formula; space group; case; method; ΔV/V_0 [%]
ordered In0.75Ga0.25P; R-3m; at 1.5 gigapascals; r2SCAN; -1.641